formula, space group, system, method, result
Al6Co5Fe, "Cmmm, #65", -, HSE03, average DOS within approximately ±0.4 eV of the Fermi level 0.156 states/eV per atom
Ru2SrGeAs, "I4mm, #107", "Fe atom occupying a Ru lattice site, substituted fraction x = 1/10", SG4, average DOS within approximately ±0.4 eV of the Fermi level 0.549 states/eV per atom
RuCo3CuAl3, P4mm, -, DFT (PBEsol), average DOS within approximately ±0.4 eV of the Fermi level 0.716 states/eV per atom; near-E_F spin polarization -35.73 %; largest atomic spin magnetic moment 1.653 Bohr magnetons
Al3La9N2, "P-3m1, #164", "Ga atom occupying an Al lattice site (site 2 of 2), substituted fraction x = 1/6", r2SCAN meta-GGA, average DOS within approximately ±0.4 eV of the Fermi level 0.808 states/eV per atom